{"formula": "Mn2NbO7P", "sg": "Cm, monoclinic", "xc": "r2SCAN+U", "2p-projected electron count per O site in the occupied bands": 5.0, "oxygen 2p band centre (filled states only, valence band top at zero) [eV]": -3.94}
{"formula": "N2H5BF4", "sg": "C2/c, monoclinic", "xc": "r2SCAN+rVV10 shifted to the HSE06 gap", "RI (long-wavelength limit)": 1.43, "clamped-ion dielectric permittivity ε(∞)": 2.04, "refractive index at a wavelength of 589 nm": 1.43, "optical anisotropy Δn in the long-wavelength limit": 0.004, "birefringence Δn at 589 nm": 0.005, "Abbe number": 120}
{"formula": "ordered Nb2W2.5Mo0.5", "sg": "P4/mmm, tetragonal", "xc": "r2SCAN", "DOS at E_F with SOC [per eV per atom]": 0.43}
{"formula": "K3Sc3SnS8", "sg": "R-3m", "xc": "r2SCAN", "splitting of the top two valence bands [eV]": 0.00}